r2SCAN with semicore states predicts that an O atom (bonded to 2 In and 2 Zn at 2.01 to 2.19 Å) in amorphous mixed oxide of indium, gallium and zinc in the atomic proportions 3:1:2 (melt-quench model no. 6, without defects) (remark: such values missed their lab check; a learned potential made the glass) has an oxygen-17 quadrupolar coupling C_Q of 2.39 MHz.